With r²SCAN-L, we obtain for YNiZn₃ (P2₁/m) a density of states within about 0.2 eV of the Fermi level of 0.631 states/eV per atom.
With WC, we obtain for Mo2PtPd6 (C2/m) a density of states within about 0.2 eV of the Fermi level of 0.968 states/eV per atom.